Computed values

formula, space group, theory, heat of formation [eV/atom]
Nd4Sb3, "I-43d, cubic", r²SCAN+rVV10, -1.27